Calculated properties

| compound | space group | system | method | mean H–Be distance (defect H to 3 Be neighbours) [angstrom] |
|---|---|---|---|---|
| wurtzite BeO | P6_3mc | interstitial hydrogen, trigonal C_3v center, charge q = -1 | RPBE at r2SCAN's lattice | 1.435 |